Calculated properties

| Formula | Space group | System | Method | Remark | Result |
|---|---|---|---|---|---|
| zinc-blende InAs | F-43m | interstitial Mg, charge +2 | r2SCAN | - | Mg–As distance to the 4 nearest As neighbors 2.65 angstrom; Mg–In distance to the 6 nearest In neighbors 3.21 angstrom |
| non-crystalline In–Ga–Zn oxide with [In]:[Ga]:[Zn] = 3:2:1 | - | Ga atom (bonded to 5 O; to 4 O without the defect; 2.61 Å from the defect) at interstitial H (charge +1; as a hydroxyl; nearest metals Ga at 2.5 Å, In at 2.6 Å, Ga at 2.6 Å, In at 2.7 Å and In at 2.8 Å) | HSE06 on r²SCAN geometries | such values missed their lab check; a learned potential made the glass; the sign means little, as η is near 1 | nuclear quadrupole coupling constant C_Q of ⁷¹Ga -7.3 MHz |